First-principles data

We ran r2SCAN+rVV10 on CdRa2O3 in Pnma and found that its magnetization M is 0.00 Bohr magnetons per atom.
When SnNa8O6 in R-3 is calculated with DFT-r2SCAN, the magnetization M is 0.00 Bohr magnetons per atom.
We ran r2SCAN+rVV10 on InNb in P4/nmm and found that its magnetization M is 0.00 Bohr magnetons per atom.
We ran DFT-r2SCAN on PbIn2Ti3Hf4B6N2 in P3m1 (remark: the magnetic order is undecided) and found that its magnetization M is 0.01 Bohr magnetons per atom.
When Mo2HfO8 in P4/nnc is calculated with DFT-r2SCAN, the magnetization M is 0.00 Bohr magnetons per atom.
We ran DFT-r2SCAN on Sc4ON3 in P4/mmm and found that its magnetization M is 0.00 Bohr magnetons per atom.
We ran DFT-HSE06 on LiFeSiO4 in Pnma and found that its magnetization M is 0.00 Bohr magnetons per atom.
Experiment gives BiFeO3 (perovskite) a saturation moment per atom of 0.01 μB (in a saturating field, 5 K, weak ferromagnetism of canted antiferromagnet, epitaxial film, SQUID magnetometry). We ran r2SCAN+U+rVV10 on BiFeO3 in P4mm and found that its magnetization M is 0.00 Bohr magnetons per atom.